Simulation summary

crystal, space group, method, harmonic mean of the directional hole effective masses [m₀]
rhombohedral AlB4N5, #160, DFT (PBEsol), 0.969
rock-salt cesium chloride, #225, DFT-LDA, 1.487